Simulation summary

Ge(100)-(2×1), with one OH and one H on each dimer, and every OH on the same side of the row by HSE06//r2SCAN+rVV10 (remark: a thin slab's edges, which may be those of its other face) -> valence band edge position vs. vacuum -5.27 eV, conduction band edge energy on the absolute vacuum scale -3.58 eV
monolayer WS2 under 1.5% of biaxial tension by r2SCAN+rVV10 (remark: a thin slab's edges, which may be those of its other face) -> valence band maximum relative to the vacuum level -5.85 eV, conduction band minimum relative to the vacuum level -4.26 eV